DFT results

crystal	symmetry	case	functional	remark	surface energy [J/m²]
cubic ReAl12	Im-3	(001) face, 7.5 Å thick	HSE12s	doubtful: it includes the strain energy of another functional's geometry	1.26
rhombohedral Fe2Ni5	R-3m	(11-20) face, 6.1 Å thick	MACE-MPA-0 (machine-learned potential)	-	2.59
Au2In6Sn	P-3m1	(10-10) surface, 12.1 Å film	DFT-r2SCAN	-	0.61
tetragonal Co2CuAl3	P4/mmm	(110) face, 4.0 Å thick	MACE-MPA-0 (machine-learned potential)	-	1.77